DFT results

[LDA] ZrHf3O8 (space group #25), neutral hafnium vacancy defect (site 1 of 2), 24-atom cell, chemical potentials of the pure elements (remark: doubtful: it includes the strain energy of another functional's geometry): defect formation enthalpy ΔH_f = 17.47 eV
[LDA] Mo4SSe7 (space group #156), neutral molybdenum vacancy defect (site 2 of 4), 36-atom cell, chemical potentials of the pure elements (remark: doubtful: it includes the strain energy of another functional's geometry): defect formation enthalpy ΔH_f = 5.49 eV
[PBE+rVV10L] ScGe2SbTe5 (space group #156), neutral tellurium vacancy defect (next to 3 Sb), 36-atom cell, chemical potentials of the pure elements (remark: doubtful: it includes the strain energy of another functional's geometry): defect formation enthalpy ΔH_f = 1.88 eV
[revPBE+D3(BJ)] In4TeSe2S (space group #156), neutral tellurium vacancy defect, 32-atom cell, chemical potentials of the pure elements (remark: doubtful: it includes the strain energy of another functional's geometry): defect formation enthalpy ΔH_f = 1.63 eV